Computed values

With r2SCAN+rVV10, we obtain for ordered Mg₀.₅Hg₀.₂₅Cd₀.₂₅S (I-4) a net magnetization of 0.00 μB per atom.